DFT results

Be2Zn3S3Te2 in #160, +1.8% shear strain between [0001] and [1-100]
functional: PBEsol
hole mass (harmonic mean over directions): 0.285 m_e
energy relative to the unstrained cell: 0.565 meV/atom
shear stress: 0.492 GPa

Li3SbO4 in #139
functional: r2SCAN
hole mass (harmonic mean over directions): 1.242 m_e